Simulation summary

- rhombohedral MgCr3VTe8 (space group R3m, No. 160): r²SCAN net magnetic moment 0.72 μB per atom
- hexagonal CrC2 (space group P6/mmm, No. 191): PBEsol+SOC (remark: not the ground state) net magnetic moment 0.69 μB per atom